DFT results

HSE06 gives In12SeS3 (R-3m) a volume of 25.9 Å³/atom.